Calculations on F substituting for O (next to 3 Bi) in MgBi4O8 [P-1] (1 in 16) with PBEsol yield a substitutional energy of -1.6 eV.

With r2SCAN+D3(BJ)-ATM, we obtain for Se at the Nb position (Se_Nb) in double perovskite strontium aluminum niobate (sublattice concentration 1/4) (remark: doubtful: it includes the strain energy of another functional's geometry) a substitutional energy of 9.8 eV.

Calculations on Mg at the Sr position (Mg_Sr) (6-fold site) in Sr3SiO5 (tristrontium silicate) [P4/ncc] (sublattice concentration 1/12) with MS-PBEl (remark: doubtful: it includes the strain energy of another functional's geometry) yield a substitutional energy of 1.3 eV.

With PET-OMat-S (machine-learned potential), we obtain for Te at the Sb position (Te_Sb) in BrSbSr2 [R-3m] (sublattice concentration 1/7) a substitutional energy of -0.9 eV.